DFT results

formula, symmetry, case, functional, remark, result
"Sr and Sn co-doped wurtzite AlN (12.5% and 12.5% of cation sites, respectively)", -, "zero stress, one Al₃₆Sr₆Sn₆N₄₈ SQS supercell, coherent switching path through the planar layered-hexagonal structure", r²SCAN, not checked against measurements, "polarization reversal barrier 286.9 meV per formula unit; ΔE between final and initial polarization states, E_final − E_initial, with dopants kept on their original sites -14.7 meV per formula unit; ½ΔP on switching, c-axis component 121.8 μC cm⁻²"
ordered Hf₀.₅Zr₀.₅O₂, Pc, "Zn(Hf), polar orthorhombic phase, Hf and Zr in alternate (001) planes, charge -1, spin 1/2, about C1 symmetry, nucleus: O with 2 Zr at 2.05 to 2.14 Å and 1 Hf at 2.15 Å, 2.77 Å from the atom with the most spin", r2SCAN on HSE06 geometries, this charge is never the stable one; in a test radical the isotropic part was over 25% off the all-electron value, a_iso(¹⁷O) -6.46 MHz; anisotropic ¹⁷O hyperfine coupling constant b (A∥ = a + 2b) -4.99 MHz
interstitially incorporated H close to where the Al₂O₃ film meets the 4H-SiC(0001) substrate, -, "2.4 Å into the amorphous Al2O3 from interface 2, the C face, (000-1), of 4H-SiC against Al2O3, bonded to 1 O at charge +1, bonded to 2 Al at charge -1, Fermi level at the VBM of 4H-SiC, against H2 molecules", HISS, "one site in one model; the H stays a proton, with its electrons on the stack's own atoms; not checked against measurements", defect formation energy in charge state 0 2.50 eV
WO₂F₂(ads) on Si-terminated t-WSi₂(112) (O precoverage = 4.8 nm⁻²), -, supercell area of 1.24 nm², rev-vdW-DF2, this method missed its lab check on clean surfaces; the surface itself rearranges, E_ads (negative if bound) -3.27 eV; adsorption energy difference from the bare surface (positive if weaker) -0.27 eV
monoclinic ZrO₂, P2₁/c, "Ni(Zr), charge +2, spin 1, about C1 symmetry, nucleus: O with 3 Zr at 2.06 to 2.14 Å, 4.73 Å from the atom with the most spin", PBEsol on HSE06 geometries, "a lower, rearranged state exists", a_iso(¹⁷O) -3.09 MHz; anisotropic ¹⁷O hyperfine coupling constant b (A∥ = a + 2b) -6.50 MHz; ¹⁷O CQ -0.78 MHz; spin density integrated over the atom's Voronoi cell 0.086 electrons
interstitial O near the interface of Al2O3 on cation-terminated In0.5Ga0.5As(001), -, "3.0 Å into the In0.5Ga0.5As from interface 2, the lower cation-terminated (001) face of In0.5Ga0.5As against Al2O3, bonded to 1 As + 1 Ga at charge 0, bonded to 2 Al + 1 Ga at charge -2", TASK, one site in one model; shallow levels aren't counted; its depth differs with its charge, "preferred charge state in the p-type limit (Fermi level at the In₀.₅Ga₀.₅As VBM) 0.00 e; favored charge state under n-type-limit conditions, EF = EC of In₀.₅Ga₀.₅As -2 e"
cleavage of TaF₅* into TaF₄* + F* on a TaSi₂(101̄2) slab terminated by Si and pre-covered by 3.9 N(CH₃)₂ per nm², -, supercell area of 1.53 nm², rev-vdW-DF2, "this method missed its lab check on clean surfaces' barriers; the layer rearranges into a higher form than its reference, and a lower one may exist; it binds differently on the clean surface", "coverage-induced shift of the transition-state energy from its clean-surface value, both relative to the gas phase 1.11 eV"
the gas-phase dissociation Cu(nacnac)(N2) → Cu(nacnac) + N2, -, "nacnac: N,N'-dimethyl-2,4-pentanediiminato", PBE0-D3(BJ)//ωB97X-D3(BJ), not checked against measurements, bond dissociation energy D_0 0.63 eV
"N diffusion in the fcc Ag matrix, away from grain boundaries", -, -, r²SCAN, this method missed its lab check, "energy of N in the substitutional position above its ground-state configuration there 0.69 eV; relative energy of interstitial N, referenced to the most stable N state there 0.00 eV"
α-Al2O3, R-3c, "Si on Al's site next to interstitial H, net spin 1 μB at charge +1 and 0 μB at charge 0, in a metastable form at charge 0", HSE, one charge is never the lowest (negative U), charge-state transition level (+/0) referenced to the VBM 4.49 eV; donor ionization energy (+/0) 3.62 eV
amorphous MgAl2O4, -, "reaction Al-O + HF → Al-F + H-O of one molecule with one Al-O bond, at one 1.77 Å bond picked as typical, with the attacked Al bonded to 4 O, and the leaving O to 1 Al and 3 Mg at angles of 104°, 115° and 128° to the bond", r2SCAN on r2SCAN+rVV10 geometries, the same calculation in r2SCAN+rVV10 missed its lab check on reaction energies; a learned potential made the glass; other bonds change too; the search is unsure in glasses with a metal; the molecule falls apart with no barrier; the attacked bond doesn't fully break, "ΔrE relative to the infinitely separated molecule and glass, negative if exoergic -0.29 eV"
an extra Ag atom in organosilicate glass (SiCOH) with CH2 as a quarter of its bridges, -, "charge 0, mean over cells", r²SCAN, not checked against measurements; the glass is a bond-switching model, migration barrier over 10 Å from the lowest-energy site 0.35 eV
(101̄0)-oriented AlN functionalized with a single NH₂ at every surface Al site and a single H at every surface N site, -, "reaction N-AlMe2* + NH2 → N-AlMe(CH2)* + NH3 (hydrogen abstraction by a radical; following N-H* + AlMe3 → N-AlMe2* + CH4; the grafted Al is bonded to one N and one NH2 of the surface), cell area 0.93 nm²", transition-state theory on rev-vdW-DF2//r2SCAN+rVV10, not checked against measurements, "log10 surface reaction rate constant (s⁻¹, from the adsorbed state, 100 °C) 11.2; log10 surface reaction rate constant (s⁻¹, from the adsorbed state, 200 °C) 11.5; log10 surface reaction rate constant (s⁻¹, from the adsorbed state, 300 °C) 11.7; log10 surface reaction rate constant (s⁻¹, from the adsorbed state, 400 °C) 11.9"
(2×2)-O_fcc/Ir(111) at θ_O = 0.25, -, "Cl atom (bonded to W; Cl-W 2.26 Å) of intact adsorbed WOCl4, adsorbate coverage of 0.98 per nm²", r2SCAN on r2SCAN+rVV10 geometries, "partly dissociated, with a bond stretched by over 18%; at best metastable, as a reacted form is lower; a bond of the surface opens", "ground-state Bader charge of Cl -0.45 e; Bader charge on core-ionised Cl, counting the hole's positive charge 0.09 e; increase in the adsorbate's Bader electron population with the core hole (an overestimate of the charge transfer) 0.68"
amorphous indium gallium zinc oxide with an atomic ratio of In:Ga:Zn = 1:4:1, -, "mean spectrum of 64 random O atoms, undefected, smeared by 1 eV, with the energy correction that puts the ZnO peak at its measured position", LAK with a full core hole on r2SCAN geometries, such values missed their lab check; a learned potential made the glass, O K-edge absorption threshold (taken at a cross-section of 0.25 Mb) 532.36 eV; spectral centroid Ec of the oxygen K-edge absorption in the range 528 to 548 eV 538.69 eV; O K-edge absorption peak energy (single peak) 534.9 eV
amorphous indium gallium oxide with an atomic In:Ga ratio of 1:1, -, "O atom (bonded to 1 In and 2 Ga; 3.20 Å from the defect) at an O vacancy (charge +2; the missing O was bonded to 2 In and 1 Ga; nearest metals In at 2.3 Å, In at 2.4 Å, Ga at 3.3 Å, In at 3.4 Å and In at 3.6 Å)", r²SCAN, such values missed their lab check; a learned potential made the glass, ¹⁷O C_Q 4.41 MHz; asymmetry parameter η of the electric field gradient tensor 0.29